First-principles data

At the ωB97X-D3(BJ) level, gaseous VCpF (name: (cyclopentadienyl)fluorovanadium) shows a distance from central V to ligand C of 2.266 Å, a V–F interatomic distance of 1.823 Å and a Cp(centroid)–V–F angle of 180 deg.